Calculated properties

compound & symmetry & functional & result \\
\hline
BaCaSiS4 & P21/m & r2SCAN+rVV10 & electron density of states mass 0.86 m_e; effective density of conduction states at 300 K 2e+19 per cm³; distance to the next conduction band 0.75 eV; hole mass 1.2 m_e; hole density of states mass 1.8 m_e; effective density of valence states at 300 K 6.1e+19 per cm³ \\
RbTl$_{2}$ClF$_{2}$ & P2$_{1}$/m & r2SCAN+rVV10 & electron density of states mass 1.4 m_e; effective density of conduction states at 300 K 4.2e+19 per cm³; distance to the next conduction band 0.34 eV; hole mass 1.5 m_e; hole density of states mass 1.9 m_e; effective density of valence states at 300 K 6.7e+19 per cm³ \\
C$_{12}$H$_{8}$CoN$_{4}$O$_{2}$ & P2$_{1}$/c & r2SCAN+rVV10 & electron density of states mass 3.3 m_e; effective density of conduction states at 300 K 1.5e+20 per cm³; distance to the next conduction band of its spin 0.00 eV; hole mass 30 m_e; hole density of states mass 12 m_e; effective density of valence states at 300 K 1.1e+21 per cm³ \\
LiTl2SnBr5 & Cmc21 & r2SCAN+rVV10 & electron density of states mass 0.53 m_e; effective density of conduction states at 300 K 9.6e+18 per cm³; distance to the next conduction band 0.47 eV; hole mass 1.1 m_e; hole density of states mass 1.3 m_e; effective density of valence states at 300 K 3.6e+19 per cm³ \\